BaBiBO$_4$ (barium bismuth oxyborate) (space group P-1), point defect V$_{B}^{0}$, 28-atom cell, from the pure elements by TM (remark: doubtful: it includes the strain energy of another functional's geometry) => formation enthalpy 8.83 eV